Compound  System  Theory  Remark  Result
formation of C* and O* from surface-bound CO on the (110) facet of Mo with preadsorbed Cl at an areal density of 8.9 nm⁻²  simulation cell of 1.12 nm² in the surface plane  harmonic transition-state theory on optB88-vdW//rev-vdW-DF2  the same calculation in rev-vdW-DF2 missed its lab check on clean surfaces' barriers; the barrier may be too high, as the path starts above the reactants' lowest state  log10 of the forward rate constant in s⁻¹ (200 °C) -2.6; log10 of the forward rate constant in s⁻¹ (300 °C) 0.0; log10 of the forward rate constant in s⁻¹ (400 °C) 1.8
reaction Ni(CH2CHCH2)2* → Ni(CH2CHCH2)* + CH2CHCH2* on Ni-terminated δ-Ni2Si(100) (axes b < a < c) precovered with 22.9 Ni per nm²  simulation cell of 1.05 nm² in the surface plane  harmonic transition-state theory on optB88-vdW//rev-vdW-DF2  the same calculation in rev-vdW-DF2 missed its lab check on clean surfaces' barriers; close to its periodic image, so may depend on the cell's size; an adsorbed state may be short-lived; no saddle, as the path falls straight to the products; may be too fast, as any rise to the separated fragments isn't counted  log10 of the forward rate constant in s⁻¹ (200 °C) 10.7; log10 of the forward rate constant in s⁻¹ (300 °C) 11.0; log10 of the forward rate constant in s⁻¹ (400 °C) 11.2
surface step Ru(CH2CHCH2)2* + O* → Ru(CH2CHCH2)* + CH2CHCH2O* on the (0001) face of ruthenium  -  harmonic transition-state theory on RPBE//rev-vdW-DF2  the saddle is only one stage's, and another may be higher; a lower path, on which other bonds change too, may exist; the barrier may be far too high, as the path may not begin at the reactant's lowest pose; DFT didn't follow the whole path  log10 of the forward rate constant in s⁻¹ (200 °C, per site at unit coverages) -7.4; log10 of the forward rate constant in s⁻¹ (300 °C, per site at unit coverages) -3.7; log10 of the forward rate constant in s⁻¹ (400 °C, per site at unit coverages) -1.0; log10 of the backward rate constant in s⁻¹ (300 °C, per site at unit coverages) -1.1
reaction SiH3CH3* → SiH2CH3* + H* on Si-terminated IrSi(011) (axes b < a < c) precovered with 2.5 CH2CHCH2 per nm²  simulation cell of 1.57 nm² in the surface plane  harmonic transition-state theory on optB88-vdW//rev-vdW-DF2  the same calculation in rev-vdW-DF2 missed its lab check on clean surfaces' barriers  log10 of the forward rate constant in s⁻¹ (200 °C) 7.9; log10 of the forward rate constant in s⁻¹ (300 °C) 8.5; log10 of the forward rate constant in s⁻¹ (400 °C) 8.9; log10 of the backward rate constant in s⁻¹ (300 °C, per site at unit coverages) -4.7
Ir(cyclo[CCH2CH2CHCHCH2CH2CH])(EtCp)(a) → Ir(EtCp)(a) + cyclo[CCH2CH2CHCHCH2CH2CH](a) on the Ir(111) facet  -  harmonic transition-state theory on r2SCAN+rVV10//rev-vdW-DF2  the same calculation in rev-vdW-DF2 missed its lab check on barriers; an adsorbate's ring lies on the surface, and has nearly left its metal; no saddle was found on the path  log10 of the forward rate constant in s⁻¹ (200 °C) -0.6; log10 of the forward rate constant in s⁻¹ (300 °C) 2.0; log10 of the forward rate constant in s⁻¹ (400 °C) 3.9
the reaction Al(CH3)2Cl* → Al(CH3)2* + Cl* on Al-terminated RuAl(100) precovered with 2.5 (EtCp) per nm²  1.61 nm² cell  harmonic transition-state theory on optB88-vdW//rev-vdW-DF2  the same calculation in rev-vdW-DF2 missed its lab check on clean surfaces' barriers; the saddle has no imaginary mode on a rigid slab; the layer rearranges into a higher form than its reference, and a lower one may exist; the search may have missed a lower arrangement of the layer; may be too fast, as any rise to the separated fragments isn't counted  log10 of the forward rate constant in s⁻¹ (200 °C) 11.6; log10 of the forward rate constant in s⁻¹ (300 °C) 12.1; log10 of the forward rate constant in s⁻¹ (400 °C) 12.5
dissociation of adsorbed Rh(hfac)(CO)2 into adsorbed Rh(CF3C(O)CC(CF3)O)(CO)2 and adsorbed H on Rh(111) carrying 5.7 preadsorbed NH per nm²  1.57 nm² cell, hfac: hexafluoroacetylacetonate  harmonic transition-state theory on optB88-vdW//rev-vdW-DF2  the same calculation in rev-vdW-DF2 missed its lab check on clean surfaces' barriers; the barrier may be too high, as the path starts above the reactants' lowest state; may be too fast, as any rise to the separated fragments isn't counted  log10 of the forward rate constant in s⁻¹ (200 °C) -9.9; log10 of the forward rate constant in s⁻¹ (300 °C) -6.0; log10 of the forward rate constant in s⁻¹ (400 °C) -3.2; log10 of the reaction probability per collision from the gas (300 °C, if the layer doesn't block it) -0.1
reaction Co(iPr-dad)2* → Co(iPr-dad)* + iPr-dad* on Si-terminated CoSi2(111) precovered with 5.4 Cl per nm²  1.49 nm² cell, iPr-dad: 1,4-diisopropyl-1,4-diazabutadiene  harmonic transition-state theory on optB88-vdW//rev-vdW-DF2  the same calculation in rev-vdW-DF2 missed its lab check on clean surfaces' barriers; DFT didn't follow the whole path; may be too fast, as any rise to the separated fragments isn't counted  log10 of the forward rate constant in s⁻¹ (200 °C) -7.6; log10 of the forward rate constant in s⁻¹ (300 °C) -3.8; log10 of the forward rate constant in s⁻¹ (400 °C) -1.2; log10 of the reaction probability per collision from the gas (300 °C, if the layer doesn't block it) -3.0
SiH4(ads) → SiH3(ads) + H(ads) on C54 TiSi2(111) (Si termination, CH3 precoverage 10.3 nm⁻²)  simulation cell of 1.36 nm² in the surface plane  harmonic transition-state theory on optB88-vdW//rev-vdW-DF2  the same calculation in rev-vdW-DF2 missed its lab check on clean surfaces' barriers; the surface itself rearranges; the layer has a lower arrangement that the search missed; may include a further rebuilding of the surface  log10 of the forward rate constant in s⁻¹ (200 °C) -0.4; log10 of the forward rate constant in s⁻¹ (300 °C) 1.4; log10 of the forward rate constant in s⁻¹ (400 °C) 2.6
CH4* → CH3* + H* on Si/Ti-terminated Ti5Si3(0001)  -  harmonic transition-state theory on RPBE//rev-vdW-DF2  the program warned about an electronic state; the reactant is unbound in this method, so this means little  log10 of the forward rate constant in s⁻¹ (200 °C) 3.9; log10 of the forward rate constant in s⁻¹ (300 °C) 5.2; log10 of the forward rate constant in s⁻¹ (400 °C) 6.1
reaction CH3CH(CH2)CH3* → CH3C(CH2)CH3* + H* on Al-terminated θ-CuAl2(001) precovered with 2.7 (Cp) per nm²  simulation cell of 1.83 nm² in the surface plane  harmonic transition-state theory on r2SCAN+rVV10//rev-vdW-DF2  the same calculation in rev-vdW-DF2 missed its lab check on clean surfaces' barriers; the layer rearranges into a higher form than its reference, and a lower one may exist  log10 of the forward rate constant in s⁻¹ (200 °C) 1.0; log10 of the forward rate constant in s⁻¹ (300 °C) 3.1; log10 of the forward rate constant in s⁻¹ (400 °C) 4.6; log10 of the backward rate constant in s⁻¹ (300 °C, per site at unit coverages) -2.0
reaction Ni(dmap)2* → Ni(dmap)* + dmap* on Ni/Si-terminated NiSi(111) precovered with 2.6 N(CH3)2 per nm²  1.54 nm² cell, dmap: 1-dimethylamino-2-propoxide  harmonic transition-state theory on RPBE//rev-vdW-DF2  the layer rearranges into a higher form than its reference, and a lower one may exist; may be too fast, as any rise to the separated fragments isn't counted; the reactant is unbound in this method, so this means little  log10 of the forward rate constant in s⁻¹ (200 °C) 11.5; log10 of the forward rate constant in s⁻¹ (300 °C) 11.7; log10 of the forward rate constant in s⁻¹ (400 °C) 11.8